With r²SCAN, we obtain for Ti4Co7Ge6 (space group Im-3m) (at a pressure of 6 GPa) a cell volume per atom of 12.5 Å³/atom.

With PBEsol, we obtain for Ga4HfO8 (space group C2/m) a m_e* of 0.31 mₑ.